First-principles data

Sr3InAlSi2 (space group Imm2), (010) surface, 7.2 Å film | hybrid DFT (HSE06) | calculated band gap Eg 0.00 eV